CsIH6 (R-3m) / GGA-PBEsol / onset energy of strong light absorption (abs. coeff. 10/μm) 1.896 eV / R(589 nm) 37.48 % / index of refraction at 589 nm 3.627 / imaginary part of the refractive index at 589 nm 1.341 / index of refraction at 193 nm 0.849 / imaginary part of the refractive index at 193 nm 1.036
Co2 Cr1 Ge1 (P4/mmm, #123), at 6 GPa / PBEsol+SOC / average DOS within approximately ±0.2 eV of the Fermi level 0.487 states/eV per atom / largest local spin magnetic moment μ_spin 2.049 μB / maximum absolute m_orb over all atomic sites 0.020 μB